First-principles data

A neutral monovacancy (VIr) in fcc Ir (Fm-3m, cubic) (36 atoms per supercell) was studied in r2SCAN, where its mean outward relaxation of the nearest neighbours around the defect equals -0.032 Å and its maximum atomic displacement in the host lattice equals 0.034 Å. Within PBEsol, a neutral missing Si atom (VSi) (site 2 of 2) in ordered Ge0.5Si2.5N4 (I-4, tetragonal) (28 atoms per supercell) is found to have a mean outward relaxation of the nearest neighbours around the defect of 0.182 Å and a maximum atomic displacement in the host lattice of 0.229 Å. Within PBE, a neutral missing Si atom (VSi) in ordered TiSi0.5Ge0.5 (Pmmm, orthorhombic) (32 atoms per supercell) is found to have a mean outward relaxation of the nearest neighbours around the defect of -0.021 Å and a maximum atomic displacement in the host lattice of 0.125 Å. A neutral missing Ti atom (VTi) in Ta3Ti (Fm-3m, cubic) (32 atoms per supercell) was studied in PBE, where its mean outward relaxation of the nearest neighbours around the defect equals -0.168 Å and its maximum atomic displacement in the host lattice equals 0.168 Å. Within PBE+D3(BJ), neutral S on the Ga site (SGa) (site 8 of 8) in ordered GaSe0.875S0.125 (P3m1, trigonal) (48 atoms per supercell) is found to have a mean outward relaxation of the nearest neighbours around the defect of 0.162 Å and a maximum atomic displacement in the host lattice of 0.460 Å. A neutral As vacancy in HfAsI (P3m1) (under -1% of biaxial strain in the (0001) plane (on the ordered crystal's own axes), 27-atom cell) was studied in PBE+D3(BJ), where its mean outward relaxation of the nearest neighbours around the defect equals 0.008 Å and its maximum atomic displacement in the host lattice equals 0.080 Å. Within PBE, a neutral In vacancy in InGaAl2N4 (P-42m) (32-atom cell) is found to have a mean outward relaxation of the nearest neighbours around the defect of 0.046 Å and a maximum atomic displacement in the host lattice of 0.049 Å. A neutral S vacancy (site 3 of 4) in InGa3S4 (P3m1) (32-atom cell) was studied in PBE+D3(BJ), where its mean outward relaxation of the nearest neighbours around the defect equals -0.178 Å and its maximum atomic displacement in the host lattice equals 0.180 Å.